Computed values

According to r²SCAN+rVV10, monoclinic Hf1 S6 Te2 (C2/m, #12) has an electron band mass of 0.43 m0. At the r2SCAN meta-GGA level, monoclinic H3 Li2 O3 Rb1 (P2₁/m, #11) shows a r2SCAN Eg w/o SOC of 5.34 eV.